{"compound": "CuHfTiSb3", "space_group": "Pmm2", "system": "neutral H interstitial, 24-site supercell, all Δμ = 0 relative to the elemental phases", "method": "DFT-PBEsol", "defect formation enthalpy ΔHf [eV]": -0.59}
{"compound": "AlN", "space_group": "I4/mmm", "system": "neutral O interstitial, biaxially strained by -2% in the (001) plane, supercell of 32 atoms, nitrogen-rich", "method": "DFT (LDA)", "remark": "doubtful: it includes the strain energy of another functional's geometry", "defect formation enthalpy ΔHf [eV]": 1.78}
{"compound": "barium monoferrite (BaFe2S4)", "system": "neutral vacancy on the Fe sublattice, 28-site supercell, all Δμ = 0 relative to the elemental phases", "method": "SevenNet-0 (machine-learned potential)", "defect formation enthalpy ΔHf [eV]": 2.25}
{"compound": "MgPbO2", "space_group": "P4mm", "system": "neutral O vacancy, 32-atom cell, from the pure elements", "method": "SevenNet-0+D3(BJ) (machine-learned potential)", "defect formation enthalpy ΔHf [eV]": 2.99}
{"compound": "Pb2Pd3As", "space_group": "R-3m", "system": "neutral As vacancy, 24-atom cell, from the pure elements", "method": "r2SCAN+rVV10", "defect formation enthalpy ΔHf [eV]": 1.93}
{"compound": "PdCo3Si8", "space_group": "Cmmm", "system": "neutral N interstitial, 24-site supercell, all Δμ = 0 relative to the elemental phases", "method": "DFT-PBE", "remark": "doubtful: it includes the strain energy of another functional's geometry", "defect formation enthalpy ΔHf [eV]": 1.81}
{"compound": "RuAl2", "space_group": "I4/mmm", "system": "neutral vacancy on the Ru sublattice, biaxially strained by -0.5% in the (001) plane, supercell of 27 atoms, ruthenium-rich", "method": "MACE-MPA-0 (machine-learned potential)", "defect formation enthalpy ΔHf [eV]": 2.61}
{"compound": "InGa3N4", "space_group": "P63mc", "system": "neutral interstitial N, 48-site supercell, all Δμ = 0 relative to the elemental phases", "method": "DFT-r2SCAN", "defect formation enthalpy ΔHf [eV]": 3.73}
{"compound": "RuCuAl", "space_group": "F-43m", "system": "neutral vacancy on the Ru sublattice, 24-site supercell, all Δμ = 0 relative to the elemental phases", "method": "DFT-PBE", "defect formation enthalpy ΔHf [eV]": -0.80}
{"compound": "Hf4CN3", "space_group": "Pm-3m", "system": "neutral vacancy on the C sublattice, 32-site supercell, all Δμ = 0 relative to the elemental phases", "method": "DFT-PBEsol", "defect formation enthalpy ΔHf [eV]": 1.68}
{"compound": "Al2AsSb", "space_group": "R3m", "system": "neutral Li interstitial, 28-site supercell, all Δμ = 0 relative to the elemental phases", "method": "DFT (LDA)", "remark": "doubtful: it includes the strain energy of another functional's geometry", "defect formation enthalpy ΔHf [eV]": 0.07}
{"compound": "Mo2S3Se", "space_group": "P-3m1", "system": "neutral interstitial Se, 36-site supercell, all Δμ = 0 relative to the elemental phases", "method": "r2SCAN+D3(BJ)", "defect formation enthalpy ΔHf [eV]": 2.16}
{"compound": "GaAlP2", "space_group": "R3m", "system": "neutral Ga antisite on the P site (next to 1 Al and 3 Ga), 28-site supercell, all Δμ = 0 relative to the elemental phases", "method": "SevenNet-0 (machine-learned potential)", "defect formation enthalpy ΔHf [eV]": 1.61}
{"compound": "3C-SiC", "space_group": "F-43m", "system": "neutral vacancy on the C sublattice, in the silicon-rich limit, using a cell of 54 atoms", "method": "DFT-PBE", "defect formation enthalpy ΔHf [eV]": 3.91}
{"compound": "Na3OCl", "space_group": "Pm-3m", "system": "neutral Cl vacancy, 40-atom cell, from the pure elements", "method": "RPBE+D3", "remark": "doubtful: it includes the strain energy of another functional's geometry", "defect formation enthalpy ΔHf [eV]": 5.20}
{"compound": "InTe", "space_group": "Fm-3m", "system": "neutral In vacancy, 32-atom cell, In-rich", "method": "DFT-PBE", "remark": "doubtful: it includes the strain energy of another functional's geometry", "defect formation enthalpy ΔHf [eV]": 0.22}
{"compound": "BiCu", "space_group": "P63/mmc", "system": "neutral Bi antisite on the Cu site, in the bismuth-rich limit, using a cell of 32 atoms", "method": "MACE-MPA-0 (machine-learned potential)", "defect formation enthalpy ΔHf [eV]": 1.14}
{"compound": "RuCoAl2", "space_group": "P4/mmm", "system": "neutral vacancy on the Co sublattice, 32-site supercell, all Δμ = 0 relative to the elemental phases", "method": "DFT-PBEsol", "defect formation enthalpy ΔHf [eV]": 1.56}
{"compound": "LuSi2TaO8", "space_group": "I-4", "system": "neutral Si vacancy (site 1 of 2), 24-atom cell, from the pure elements", "method": "DFT-PBE", "defect formation enthalpy ΔHf [eV]": 12.37}
{"compound": "RbLuSe2", "space_group": "R-3m", "system": "neutral vacancy on the Se sublattice, 28-site supercell, all Δμ = 0 relative to the elemental phases", "method": "PBE+D3(BJ)", "remark": "doubtful: it includes the strain energy of another functional's geometry", "defect formation enthalpy ΔHf [eV]": 4.85}
{"compound": "Cd5S2Se2Te", "space_group": "I-4m2", "system": "neutral vacancy on the Cd sublattice (next to 4 S), 30-site supercell, all Δμ = 0 relative to the elemental phases", "method": "DFT-PBE", "remark": "doubtful: it includes the strain energy of another functional's geometry", "defect formation enthalpy ΔHf [eV]": 3.46}
{"compound": "Li2ClI", "space_group": "R-3m", "system": "neutral vacancy on the I sublattice, 28-site supercell, all Δμ = 0 relative to the elemental phases", "method": "RPBE", "remark": "doubtful: it includes the strain energy of another functional's geometry", "defect formation enthalpy ΔHf [eV]": 2.74}
{"compound": "As2Te3", "system": "neutral Te antisite on the As site in a sheet, in the tellurium-rich limit, using a cell of 30 atoms", "method": "DFT-PBEsol", "remark": "doubtful: it relaxed to a cell whose proportions differ from the given one's by over 8%", "defect formation enthalpy ΔHf [eV]": 0.82}
{"compound": "fluorite-type Al2Cu", "system": "neutral vacancy on the Cu sublattice, in the copper-rich limit, using a cell of 48 atoms", "method": "PET-OMAD-S (machine-learned potential)", "defect formation enthalpy ΔHf [eV]": 1.47}